Simulation summary

Q: What does DFT (r2SCAN) give for an O atom (bonded to 2 In and 2 Zn; 3.03 Å from the defect) at an O vacancy (charge +2; the missing O was bonded to 2 In and 1 Zn; nearest metals In at 2.1 Å, Zn at 2.2 Å, In at 2.3 Å, Zn at 2.9 Å and In at 2.9 Å) in amorphous In-Zn oxide (In:Zn = 1:1) (remark: such values missed their lab check; a learned potential made the glass)?
A: The ¹⁷O NMR quadrupolar coupling parameter C_Q is -3.14 MHz and the EFG asymmetry parameter η is 0.84.

Task: estimate the ωB97M-V/SMD//B3LYP-D4 result for the transition state in the aqueous cleavage of the Si-O bond of Si(OH)2F-OSiH3 (a cluster model of SiO2) by HCl (3 further explicit waters, etchant at 1 mol/L, its parts already together, direct path with no adduct; at this point: Si-Cl forms, Si-O breaks and 2 H transfers).
Answer: Si(central)–O(leaving) Wiberg index 0.19, charge of the central Si in Knizia's intrinsic atomic orbital scheme 1.81 e, q_IAO(leaving O) -0.88 e and WBI of the forming Si–Cl bond 0.79